Calculated properties

With r2SCAN, we obtain for Pt2Cu3 [R-3m, rhombohedral] a Pt 5d projected DOS at the Fermi level (states/eV per Pt atom) of 0.49 and a Cu 3d projected DOS at the Fermi level (states/eV per Cu atom) of 0.11. With r²SCAN+rVV10, we obtain for Rb5Pb3Br12 [P-62m, hexagonal] an average Bader charge of Rb of 0.84 e, an average Bader charge of Pb of 1.22 e and an average Bader charge of Br of -0.66 e. Calculations on Na3GdCl6 [R3, rhombohedral] with r²SCAN+rVV10 yield a per-atom electron population of the occupied Gd(5d) states of 1.6, a per-atom electron population of the occupied Gd(4f) states of 7.1, an occupied Gd 4f band centre relative to the VBM of -2.81 eV, a per-atom electron population of the occupied Cl(3p) states of 5.6 and an occupied Cl 3p band centre relative to the VBM of -0.96 eV. With r2SCAN, we obtain for Li2Y2Ge3 [Cmcm, orthorhombic] an interband ε2 at 0.5 eV of 39, an interband ε2 at 0.75 eV of 25, an interband ε2 at 1 eV of 18, an interband ε2 at 1.25 eV of 15, an interband ε2 at 1.5 eV of 15 and an interband ε2 at 2 eV of 19. Calculations on Ta3SnB2 [P63/mmc] with r2SCAN yield a g(EF) of 0.29 per eV per atom. With r2SCAN, we obtain for BaSrTaN3 [C2/c, monoclinic] an effective mass of holes at an angle of 11° to [10−1] of 0.31 m₀, an effective mass of holes at an angle of 7° to [101] of 0.82 m₀ and an effective mass of holes in the b direction of 13 m₀. With r2SCAN, we obtain for Sc3Rh2 [P4/mmm, tetragonal] a per-atom electron population of the occupied Sc(3d) states of 1.8, an occupied Sc 3d band center relative to the Fermi level of -2.07 eV, a per-atom electron population of the occupied Rh(4d) states of 8.4 and an occupied Rh 4d band center relative to the Fermi level of -2.93 eV. Calculations on LiHfO(PO4) [C2/c, monoclinic] with r2SCAN yield an E_above_hull of 38 meV atom⁻¹, a cohesive energy of the solid of 6.19 eV atom⁻¹, a ρ of 4.96 g/cc and a DFT+SOC formation energy of -2.994 eV atom⁻¹.